Simulation summary

Crystal & Symmetry & Case & Method & Remark & Result \\
\hline
hafnon (hafnium silicate) & - & Y–P defect pair ($\mathrm{Y_{Hf}}$–$\mathrm{P_{Si}}$), charge 0, atom: Y with 8 O at 2.22 to 2.43 Å, part of the defect & r²SCAN ΔSCF & such values missed their lab check, which had only other elements & Y 3d XPS chemical shift vs. Y on the Hf site (q = -1) 0.48 eV; initial-state contribution to the Y 3d core-level shift relative to substitutional Y on the Hf site in charge state -1 0.47 eV; final-state screening term in ΔE$_B$(Y 3d) relative to Y_Hf(q = -1) 0.01 eV \\
cubic yttria & Ia-3 & vacancy–Al defect pair ($\mathrm{Vac_{O}}$–$\mathrm{Al_{Y}}$), charge 0, on the Y site with 6 O at 2.25 to 2.33 Å, atom: Y with 5 O at 2.22 to 2.30 Å, 2.3 Å from the defect & PBEsol ΔSCF on r²SCAN geometries & such values missed their lab check, which had only other elements & Y 3d BE shift referenced to the same crystallographic site in the pristine host -0.07 eV; Y 3d core-level binding energy shift relative to the average over Y sites in the perfect crystal -0.10 eV \\